orthorhombic Sc5GaN6 (Pmmm, no. 47) was studied in PBEsol (remark: doubtful: the gap is so narrow that the bands may be inverted), where its hole mass (harmonic mean over directions) equals 0.327 m_e. Nb2CN (P3m1) was studied in HSE06, where its formation energy equals -0.38 eV per atom. Within r2SCAN, Mg6LaZr (P4/mmm) is found to have a volume of 24.1 Å³ per atom. tetragonal Pb2CaAsBr2Cl (P4/mmm, no. 123) was studied in r2SCAN, where its density of states within about 0.2 eV of the Fermi level equals 0.075 states/eV per atom.